Simulation summary

Task: estimate the DFT (r2SCAN) result for Ga<sub>8</sub>Cu<sub>3</sub>Lu<sub>3</sub> (Immm).
Answer: electrons per atom (filled shells, Ga 4s) 1.0, band centre from the Fermi level (filled shells, Ga 4s) -7.43 eV, electrons per atom (filled shells, Ga 4p) 2.3 and band centre from the Fermi level (filled shells, Ga 4p) -3.98 eV

Task: estimate the DFT (r2SCAN) result for SnRhY<sub>4</sub>Ge<sub>4</sub> (C2/m).
Answer: electrons per atom (filled shells, Y 4d) 2.1, band centre from the Fermi level (filled shells, Y 4d) -2.54 eV, electrons per atom (filled shells, Rh 4d) 8.4, band centre from the Fermi level (filled shells, Rh 4d) -2.83 eV, electrons per atom (filled shells, Sn 5s) 1.4 and band centre from the Fermi level (filled shells, Sn 5s) -7.41 eV

Task: estimate the DFT (r2SCAN) result for ZrHg<sub>3</sub>S<sub>2</sub>F<sub>6</sub> (P-3m1).
Answer: electrons per atom (filled shells, F 2p) 5.6 and band centre from the valence band top (filled shells, F 2p) -2.35 eV

Q: What does DFT (r2SCAN) give for Pb<sub>4</sub>Pu<sub>5</sub> (P6<sub>3</sub>/mcm)?
A: The electrons per atom (filled shells, Pb 6p) is 2.4 and the band centre from the Fermi level (filled shells, Pb 6p) is -1.93 eV.

Q: What does DFT (r2SCAN) give for FeSc<sub>2</sub>GeSi (C2/m)?
A: The electrons per atom (filled shells, Ge 4p) is 3.2, the band centre from the Fermi level (filled shells, Ge 4p) is -3.40 eV, the electrons per atom (filled shells, Si 3p) is 3.3 and the band centre from the Fermi level (filled shells, Si 3p) is -2.99 eV.

Q: What does DFT (r2SCAN) give for IrLaCa<sub>2</sub>Ba (P4/mmm)?
A: The electrons per atom (filled shells, Ir 5d) is 8.4 and the band centre from the Fermi level (filled shells, Ir 5d) is -2.24 eV.

Task: estimate the DFT (r2SCAN) result for Pd<sub>12</sub>HfY<sub>3</sub> (P4/mmm).
Answer: electrons per atom (filled shells, Y 4d) 2.0, band centre from the Fermi level (filled shells, Y 4d) -2.79 eV, electrons per atom (filled shells, Hf 5d) 2.7, band centre from the Fermi level (filled shells, Hf 5d) -3.20 eV, electrons per atom (filled shells, Pd 4d) 9.3 and band centre from the Fermi level (filled shells, Pd 4d) -2.74 eV

Q: What does DFT (r2SCAN) give for Ba2Sr2Pt3 (C2/m)?
A: The electrons per atom (filled shells, Ba 5p) is 6.0, the band centre from the Fermi level (filled shells, Ba 5p) is -13.68 eV, the electrons per atom (filled shells, Pt 5d) is 9.5 and the band centre from the Fermi level (filled shells, Pt 5d) is -2.58 eV.

Task: estimate the r2SCAN+rVV10 result for HgRbCsBr<sub>4</sub> (P2<sub>1</sub>/m).
Answer: electrons per atom (filled shells, Br 4p) 5.6 and band centre from the valence band top (filled shells, Br 4p) -1.24 eV

Task: estimate the DFT (r2SCAN) result for PdIr<sub>3</sub>Sc<sub>4</sub> (P4/mmm).
Answer: electrons per atom (filled shells, Sc 3d) 1.8, band centre from the Fermi level (filled shells, Sc 3d) -2.90 eV, electrons per atom (filled shells, Ir 5d) 8.1, band centre from the Fermi level (filled shells, Ir 5d) -3.07 eV, electrons per atom (filled shells, Pd 4d) 9.3 and band centre from the Fermi level (filled shells, Pd 4d) -3.65 eV

Task: estimate the r2SCAN+rVV10 result for AcI<sub>2</sub>F (R3m).
Answer: electrons per atom (filled shells, F 2p) 5.4 and band centre from the valence band top (filled shells, F 2p) -4.72 eV

Q: What does r2SCAN+U+rVV10 give for CrMn<sub>2</sub>Rb<sub>6</sub>Cl<sub>12</sub> (I4/mmm)?
A: The electrons per atom (filled shells, Cl 3p) is 5.7 and the band centre from the Fermi level (filled shells, Cl 3p) is -4.57 eV.